TPSS gives Pt2CuAl6 (P-3m1, trigonal) a near-Fermi-level density of states (DOS, window half-width ≈ 0.2 eV) of 0.337 states/eV per atom.
PW91 gives LaPd2Si2 (I4/mmm, tetragonal) a near-Fermi-level density of states (DOS, window half-width ≈ 0.2 eV) of 0.518 states/eV per atom.
PBEsol predicts that CoPt2Ni (I-4m2, tetragonal) has a near-Fermi-level density of states (DOS, window half-width ≈ 0.2 eV) of 1.210 states/eV per atom, a mean Fermi speed of 2.829 10⁵ m/s, a near-E_F spin polarization of -52.67 %, a largest local spin magnetic moment μ_spin of 1.827 μ_B, a Drude plasma energy ħω_p averaged over directions of 5.370 eV and an in-plane Drude plasma frequency of 5.578 eV.
revTPSS gives rutile VO2 (P42/mnm) (+2.4% biaxial strain in the (001) plane, other dimensions held) a near-Fermi-level density of states (DOS, window half-width ≈ 0.2 eV) of 0.527 states/eV per atom, a near-E_F spin polarization of 99.84 % and a largest local spin magnetic moment μ_spin of 1.085 μ_B.
PBEsol gives TaHf2NbSi4 (Pmmm, orthorhombic) a near-Fermi-level density of states (DOS, window half-width ≈ 0.2 eV) of 0.501 states/eV per atom.
PBE predicts that Li2NbBiSe6 (R-3, rhombohedral) has a near-Fermi-level density of states (DOS, window half-width ≈ 0.2 eV) of 0.644 states/eV per atom.
r2SCAN predicts that PdTiSi2 (Pmn2_1, orthorhombic) (at the lattice parameters of PdNiSi2) has a near-Fermi-level density of states (DOS, window half-width ≈ 0.2 eV) of 0.359 states/eV per atom.
PBE predicts that VMoH (Cm, monoclinic) has a near-Fermi-level density of states (DOS, window half-width ≈ 0.2 eV) of 0.400 states/eV per atom and a mean Fermi speed of 5.388 10⁵ m/s.